First-principles data

Within r2SCAN+rVV10, the (0001) surface of rhombohedral Bi2GeTe4 (R-3m) (Te termination above Bi) is found to have a surface energy of 0.15 J/m².